diamond cubic Si (space group Fd-3m), Au on Si's site next to interstitial Fe, charge +1, spin 1, about Cs symmetry, nucleus: Fe with 9 Si at 2.42 to 2.86 Å and 1 Au at 2.59 Å, part of the defect and with the most spin by DD-PBE0 on HSE06 geometries (remark: transition-metal guests' couplings missed their lab check; may be spin-contaminated; the orbital term is left out, and may be large) -> ⁵⁷Fe Fermi contact coupling -7.26 MHz, iron-57 axial hyperfine constant (A∥ − A_iso)/2 1.83 MHz
Ge, sulfur–boron defect pair (SGe–BGe), experimental lattice parameters, q = 0, S = 1/2, approximately Cs symmetry by DD-PBE0 on HSE06 geometries -> total spin-up minus spin-down population of the B atoms 0.02 electrons, total spin-up minus spin-down population of the Ge atoms 0.88 electrons, total spin-up minus spin-down population of the S atoms 0.11 electrons
low-cristobalite SiO2(101) (single-silanol coverage: 4.9 nm⁻²), band of the bend of OH bonded to Hf and O (the higher in wavenumber of 2 such; one mode per cell) at the reacting site after the step O-HfCl3* + H2O2 → O-HfCl2(OOH)* + HCl (earlier: HfCl4 binds at O-H and loses Cl as HCl), simulation cell of 1.6 nm² by PBEsol (remark: not checked against measurements; the product may have lower forms; rough, from few k-points) -> IR band intensity per simulation cell (sum over both field directions parallel to the surface) 37 km/mol
single In atom adsorbed at an A-type, square-microfaceted step of Ir(111) by transition-state theory on r2SCAN+rVV10 (remark: this method missed its lab check on barriers; only a scale, as the barrier is under 3 kT) -> step-down hop rate per path at 25 °C 3.8e+11 s⁻¹, step-down hop rate per path at 100 °C 4.6e+11 s⁻¹, step-down hop rate per path at 250 °C 5.7e+11 s⁻¹, step-down hop rate per path at 400 °C 6.4e+11 s⁻¹
decomposition of MoO2Br2* to MoOBr2* + O* over silicon-terminated Mo3Si(110) with preadsorbed bromine (7.4 atoms/nm²), A = 1.35 nm² by harmonic transition-state theory on rev-vdW-DF2 (remark: this method missed its lab check on clean surfaces' barriers; the layer rearranges into a higher form than its reference, and a lower one may exist; any barrier to entering the layer is left out; no saddle, and the path may rise further; may be too fast, as any rise to the separated fragments isn't counted) -> log10 of the probability of reaction per impinging gas molecule at 300 °C, provided the layer does not block it -9.2
amorphous In-Ga oxide (In:Ga = 1:2), Ga atom (bonded to 4 O; 3.16 Å from the defect) at interstitial H (charge +1; as a hydroxyl; nearest metals In at 2.5 Å, In at 2.5 Å, In at 2.7 Å, Ga at 2.7 Å and Ga at 2.7 Å) by r2SCAN (remark: not checked against measurements; a learned potential made the glass; without the cell's charged background, about 0.2 eV higher per unit of positive charge; with the core hole its sign may differ) -> initial-state gallium 1s core-electron binding energy minus its mean value in the film without defects -0.39 eV, initial-state contribution to the Ga 1s binding energy shift, referenced to the same atom with no defect present 0.25 eV
a-In–Ga–Zn–O with cation ratio In:Ga:Zn = 1:1:4, O atom (bonded to 1 In, 1 Ga and 2 Zn at 1.90 to 2.17 Å), sample 6, generated by quenching, no defect introduced by LAK on r2SCAN geometries (remark: such values missed their lab check; a learned potential made the glass) -> ¹⁷O quadrupole coupling constant (C_Q) 3.43 MHz
Zn atom inserted into amorphous La2Si2O7, Fermi level at the middle of the band gap by r2SCAN (remark: not checked against measurements; a learned potential made the glass) -> energetically favoured charge state 2 e
P at the coincidence interface of Ir(111) with two sheets of graphene, one solute atom per 0.83 nm², matched at 13:16 surface cells, rotated by 13.9°, graphene strained by -0.5% and -0.5% by RPBE+D4 (remark: not checked against measurements; an idealized interface, with no sites tried inside the graphene; its dispersion energy is unsure; its electronic state is unsure) -> segregation energy at the preferred site with respect to the substitutional position in bulk Ir (negative = exothermic) -1.87 eV
monoclinic HfO2, copper–aluminum defect pair (Cu_i–Al_Hf), charge +1, spin 1/2, about C1 symmetry, nucleus: Al with 5 O at 1.79 to 2.13 Å and 1 Cu at 2.49 Å, part of the defect, 2.49 Å from the atom with the most spin by PBEsol on HSE06 geometries -> aluminum-27 nuclear quadrupole coupling eQV_zz/h 6.24 MHz, local spin population from Voronoi analysis -0.003 electrons
bilayer of H-MoSeTe (Te-Mo-Se from the bottom) on H-MoSeTe (Se-Mo-Te from the bottom) sliding from AbA BcB to AbA CaC stacking, stacking sequence read from the bottom up, capital letters denote anions by LDA (remark: not checked against measurements; the LDA lacks long-range dispersion) -> interlayer binding energy Eb 12.31 meV/Å²
hexagonal WC (space group P-6m2), iron at the tungsten position (FeW) by PBEsol on r2SCAN geometries (remark: not checked against measurements) -> defect formation energy of dissolved Fe, chemical potentials fixed by bulk Fe and bulk W 1.92 eV
ScAl7N8 (space group Cm), Re on Al's site, an ordered alloy, on the 2a site with 4 N neighbours at a mean 1.91 Å by r2SCAN (remark: this charge state isn't settled) -> minimum Re–N interatomic distance in charge state -2 2.09 Å, Re displacement from the ideal lattice site, charge state -2 0.39 Å, minimum Re–N interatomic distance in charge state -3 2.11 Å, Re displacement from the ideal lattice site, charge state -3 0.44 Å
bare W(110), Cl atom (bonded to Si, and to W of the surface; one of 3 alike) of intact adsorbed SiCl4, coverage 0.88 per nm² by RPBE ΔSCF on r2SCAN+rVV10 geometries (remark: not checked against measurements; at best metastable, as a reacted form is lower) -> Cl 2p3/2 binding energy shift relative to Cl bonded to Si in gas-phase SiCl4 (work function of the adsorbate-free surface added) -1.29 eV
InP, indium-on-phosphorus antisite (InP), μ_tot(q = +4) = 0 μB, μ_tot(q = +3) = 1 μB by HSE06 (remark: one charge is never the lowest (negative U)) -> ΔQ (+4/+3) 7.19 amu^½ Å, largest atomic displacement between the +4 and +3 charge states 0.54 Å
Ga-Zn-O in the amorphous phase (Ga:Zn at. ratio 5:1), Ga atom (neighbours O at 1.82, 1.82 and 1.89 Å; H at 1.58 Å; nearest metal Ga at 3.12 Å; 1.58 Å from the defect) at an O vacancy holding two H (charge +2; as one H on metal and a hydroxyl; the missing O was bonded to 3 Ga; nearest metals Ga at 1.8 Å, Ga at 2.0 Å, Ga at 2.2 Å, Ga at 3.1 Å and Zn at 3.6 Å) by LAK ΔSCF on r2SCAN geometries (remark: not checked against measurements; a learned potential made the glass; without the cell's charged background, about 0.2 eV higher per unit of positive charge) -> Ga 2p chemical shift in binding energy, referenced to the average of all Ga sites in the defect-free film 0.29 eV